Simulation summary

We ran the study of adsorption in HSE06+D4 (starting from r²SCAN+rVV10's structures) on CuAl5S8 thiospinel(1 1 0) and found that its energy of adsorption of CO from the D4-corrected HSE06 hybrid functional is -0.98 eV.